Relaxed structures from a DFT study of these cases:
- the reaction Zr* + F* + CF3COOH(g) → Zr(CF3COO)* + HF(g) at a top Zr atom (originally bonded to 6 F; already out on the surface, 6.4 Å from its lattice site) on fluorinated monoclinic ZrO2(-111), with 18.0 F per nm²
- the reaction Zr(CF3COO)* + 3 F* → Zr vacancy + ZrF3(CF3COO)(g) at a top Zr atom (originally bonded to 6 F; already out on the surface, 6.4 Å from its lattice site) on fluorinated monoclinic ZrO2(-111), with 18.0 F per nm²
- the reaction Zr* + 4 F* → Zr vacancy + ZrF4(g) at a top Zr atom (originally bonded to 6 F; already out on the surface, 6.4 Å from its lattice site) on fluorinated monoclinic ZrO2(-111), with 18.0 F per nm²
- the reaction Zr* + 4 F* + CF3COOH(g) → Zr vacancy + ZrF3(CF3COO)(g) + HF(g) at a top Zr atom (originally bonded to 6 F; already out on the surface, 6.4 Å from its lattice site) on fluorinated monoclinic ZrO2(-111), with 18.0 F per nm²
- a top Zr atom (originally bonded to 6 F; already out on the surface, 6.4 Å from its lattice site) carrying 1 CF3COO (the surface has 1 F fewer) on fluorinated monoclinic ZrO2(-111), with 18.0 F per nm²

They can include metastable forms and reference structures, such as a clean host or a free molecule. Learned potentials proposed many of the starting structures, and made any amorphous part.

A slab (C2F50O50Zr36), relaxed in r2SCAN+rVV10 with the first 48 atoms held:
138
Lattice="11.9703 0 0 -4.9808 11.1149 0 0 0 30" pbc="T T F"
F 9.416 1.998 6.005
F 3.769 5.708 6.004
F -1.879 9.416 6
F 6.556 1.361 6.582
F 0.907 5.067 6.582
F 7.224 8.771 6.582
F 2.499 2.951 6.812
F 8.819 6.657 6.812
F 3.168 10.36 6.813
F -0.054 2.424 6.918
F 6.268 6.127 6.92
F 0.618 9.832 6.919
F 1.662 0.015 7.116
F 7.983 3.722 7.116
F 2.332 7.427 7.116
F 10.669 0.321 7.457
F 5.018 4.027 7.457
F -0.633 7.733 7.457
Zr 9.733 2.516 7.792
Zr 4.082 6.221 7.793
Zr -1.568 9.925 7.79
O 4.276 0.652 7.855
O -1.375 4.358 7.854
O 4.945 8.062 7.856
Zr 6.382 0.217 8.083
Zr 0.73 3.923 8.081
Zr 7.05 7.628 8.082
Zr 3.832 2.529 8.253
Zr -1.818 6.235 8.253
Zr 4.502 9.94 8.254
F 8.421 0.907 8.529
F 2.77 4.612 8.528
F -2.88 8.319 8.529
Zr 0.496 0.382 8.725
Zr 6.815 4.087 8.724
Zr 1.165 7.793 8.724
F 1.828 2.098 8.913
F 8.149 5.802 8.914
F 2.499 9.507 8.915
O 5.924 2.207 8.965
O 0.273 5.912 8.964
O 6.593 9.617 8.966
O -0.662 2.122 9.224
O 5.658 5.827 9.225
O 0.008 9.533 9.225
O 8.57 3.279 9.473
O 2.92 6.984 9.473
O -2.73 10.69 9.473
O 3.833 2.964 10.222
O -1.799 6.652 10.2
O 4.528 10.405 10.196
O 6.644 0.249 10.508
O 1.011 3.911 10.536
O 7.341 7.658 10.527
O 0.229 0.296 10.835
O 6.549 4.004 10.833
O 0.89 7.713 10.836
Zr 5.532 2.039 11.133
Zr -0.069 5.717 11.141
O 4.914 7.865 11.219
Zr 6.204 9.433 11.15
O 4.24 0.472 11.326
Zr -0.253 2.346 11.299
Zr 6.027 6.074 11.304
Zr 0.384 9.792 11.342
O -1.375 4.144 11.358
Zr 8.63 3.543 11.527
Zr 2.942 7.232 11.517
Zr -2.692 10.976 11.55
O 9.745 1.732 11.612
O 4.084 5.435 11.575
O -1.575 9.153 11.575
Zr 8.444 0.154 11.757
Zr -2.86 7.583 11.75
Zr 2.782 3.868 11.857
O 8.102 5.612 12.028
O 2.425 9.357 12.025
O 1.774 1.89 12.117
O 7.299 1.958 12.322
O 1.695 5.669 12.297
O -3.974 9.38 12.378
O -1.163 6.634 12.675
O 5.133 10.273 12.701
O 4.522 2.938 12.764
F -0.249 2.531 13.393
O 6.043 6.402 13.385
O 0.457 10.125 13.44
O 3.426 7.634 13.537
O 8.795 3.701 13.646
O -2.286 11.039 13.697
O -3.235 7.416 13.908
O 8.112 0.085 13.979
O 2.382 3.688 14.021
Zr 7.794 5.438 14.088
F 0.877 7.528 14.076
Zr 2.2 9.26 14.135
O 0.217 0.052 14.273
Zr 1.473 1.684 14.328
F -0.008 5.039 14.308
Zr 7.755 2.162 14.514
O 6.48 3.866 14.517
Zr -1.17 6.9 14.65
F 6.317 8.778 14.581
Zr -3.55 9.435 14.59
F 5.694 1.389 14.746
Zr 5.276 10.865 14.725
Zr 4.53 3.413 14.754
Zr 4.823 7.17 14.889
F 9.793 1.694 15.011
O 4.021 5.344 14.959
Zr 1.839 5.527 15.068
O -1.494 8.85 15.072
Zr -0.687 10.741 15.19
F 3.996 9.266 15.349
F 3.375 1.752 15.382
F 9.45 5.561 15.447
F 6.802 6.231 15.775
F 1.163 9.736 15.812
F 0.677 2.302 15.931
F 2.706 7.247 15.869
F -2.83 10.763 16.026
F 0.167 6.515 16.178
F 7.65 2.239 16.427
F 7.944 8.437 16.503
F 5.826 10.57 16.54
F 2.018 4.547 16.657
O 5.078 3.584 16.891
F 5.193 7.63 16.897
F 4.543 0.084 17.01
Zr 7.033 7.066 17.806
C 5.69 4.026 17.875
F 8.73 6.263 18.037
O 6.043 5.223 18.084
F 5.792 1.8 18.721
C 6.045 3.056 19.032
F 7.336 3.189 19.342
F 6.709 8.008 19.396
F 5.314 3.399 20.104

A slab (C2F50O50Zr36), relaxed in r2SCAN+rVV10 with the first 48 atoms held:
138
Lattice="11.9703 0 0 -4.9808 11.1149 0 0 0 30" pbc="T T F"
F 9.416 1.998 6.005
F 3.769 5.708 6.004
F -1.879 9.416 6
F 6.556 1.361 6.582
F 0.907 5.067 6.582
F 7.224 8.771 6.582
F 2.499 2.951 6.812
F 8.819 6.657 6.812
F 3.168 10.36 6.813
F -0.054 2.424 6.918
F 6.268 6.127 6.92
F 0.618 9.832 6.919
F 1.662 0.015 7.116
F 7.983 3.722 7.116
F 2.332 7.427 7.116
F 10.669 0.321 7.457
F 5.018 4.027 7.457
F -0.633 7.733 7.457
Zr 9.733 2.516 7.792
Zr 4.082 6.221 7.793
Zr -1.568 9.925 7.79
O 4.276 0.652 7.855
O -1.375 4.358 7.854
O 4.945 8.062 7.856
Zr 6.382 0.217 8.083
Zr 0.73 3.923 8.081
Zr 7.05 7.628 8.082
Zr 3.832 2.529 8.253
Zr -1.818 6.235 8.253
Zr 4.502 9.94 8.254
F 8.421 0.907 8.529
F 2.77 4.612 8.528
F -2.88 8.319 8.529
Zr 0.496 0.382 8.725
Zr 6.815 4.087 8.724
Zr 1.165 7.793 8.724
F 1.828 2.098 8.913
F 8.149 5.802 8.914
F 2.499 9.507 8.915
O 5.924 2.207 8.965
O 0.273 5.912 8.964
O 6.593 9.617 8.966
O -0.662 2.122 9.224
O 5.658 5.827 9.225
O 0.008 9.533 9.225
O 8.57 3.279 9.473
O 2.92 6.984 9.473
O -2.73 10.69 9.473
O 3.824 2.943 10.204
O -1.817 6.655 10.217
O 4.529 10.37 10.207
O 6.654 0.225 10.492
O 0.968 3.889 10.51
O 7.358 7.656 10.559
O 0.241 0.301 10.831
O 6.553 3.994 10.83
O 0.875 7.73 10.834
Zr 5.557 2.011 11.082
Zr 6.228 9.419 11.134
Zr -0.105 5.729 11.163
O 4.244 0.474 11.312
Zr -0.294 2.349 11.284
Zr 6.029 6.063 11.332
O 4.948 7.864 11.292
O -1.399 4.136 11.387
Zr 0.39 9.771 11.357
O 4.078 5.429 11.519
Zr 2.943 7.226 11.533
Zr -2.674 10.978 11.528
O 9.713 1.728 11.579
Zr 8.604 3.541 11.552
O -1.582 9.158 11.604
Zr 8.429 0.138 11.763
Zr 2.753 3.912 11.791
Zr -2.843 7.548 11.817
O 2.454 9.32 12.035
O 1.744 1.91 12.145
O 8.066 5.612 12.09
O 1.686 5.68 12.163
O 7.275 1.913 12.33
O -3.968 9.408 12.403
O 4.575 2.999 12.66
O -1.191 6.597 12.741
O 5.217 10.369 12.695
F -0.292 2.497 13.413
O 5.904 6.143 13.446
O 0.503 10.166 13.414
O 8.715 3.635 13.645
O 3.47 7.566 13.58
O 2.687 0.034 13.679
O 2.464 3.737 13.934
O 8.147 0.011 13.957
O -3.277 7.392 13.974
F 0.806 7.587 14.083
Zr 2.182 9.149 14.144
Zr 7.74 5.412 14.183
Zr 1.466 1.739 14.252
F 0.123 5.085 14.362
O 0.22 0.102 14.533
Zr 7.778 2.069 14.543
F 6.142 8.717 14.452
Zr -3.464 9.458 14.527
F 5.658 1.376 14.599
Zr 4.585 3.348 14.571
Zr 5.243 10.712 14.682
O 6.522 3.763 14.803
Zr -1.144 6.88 14.785
O -1.449 8.892 14.883
F 9.831 1.565 15.035
Zr 4.781 6.992 15.04
Zr -0.635 10.762 15.178
F 9.548 5.336 15.287
F 3.38 1.845 15.381
O 4.033 5.12 15.359
F 3.889 9.23 15.432
Zr 1.822 5.132 15.562
F 0.968 2.976 15.781
F 6.759 6.27 15.785
F 1.121 9.655 15.811
F 2.67 7.049 15.877
F -2.611 10.756 16.041
F 0.248 6.417 16.293
F 7.707 8.877 16.273
F 7.63 1.761 16.419
F 5.687 10.377 16.748
F 4.76 0.301 16.915
O -2.285 7.309 16.903
F 5.201 7.735 16.941
F 2.105 4.616 17.34
F 8.247 4.597 17.676
C -3.009 6.846 17.783
F -1.593 4.929 17.931
Zr 6.591 8.964 18.081
C 9.172 5.383 18.266
O 7.992 7.429 18.377
F -4.37 10.395 18.776
F 5.415 8.674 19.53
F 9.025 5.283 19.582
